Simulation summary

At the RS-DDH level, monoclinic Ba2Y2Ag2S2Te3Se (Cm) shows a theoretical band gap of 1.50 eV.
According to PBEsol, CuNiP (F-43m) has a ΘD (elastic) of 432.7 K.
According to r2SCAN, monoclinic Cu3Au2Sn (C2/m) (remark: without LO-TO splitting) has an ω_max(Γ) of 189 cm-1.
At the PBEsol level, orthorhombic Al2Se2Te (Immm) shows a mean atomic volume of 23.6 Å3/atom.
According to PBEsol, tetragonal SrTaPt (P4/nmm) has a c33 of 87.54 GPa, a c44 of 24.95 GPa, an orientationally averaged unscreened plasma frequency of 3.317 eV, a bare in-plane plasma frequency ωp,ab of 3.857 eV, a ħω_p,c of 1.802 eV and a product of resistivity and electron mean free path, averaged over directions of 16.56 10⁻¹⁶ Ω m².
At the HISS level, B4P2BiSb (P-4m2) shows a theoretical lowest direct band-gap energy E_dir of 1.310 eV.
At the PBEsol level, hexagonal LiAuC2 (P-6m2) shows an ε∞ (isotropic average) of 6.136 and a directionally averaged long-wavelength refractive index of 2.477.
At the WC level, tetragonal YIn2Ga2 (I4/mmm) shows a mean atomic volume of 23.2 Å3/atom.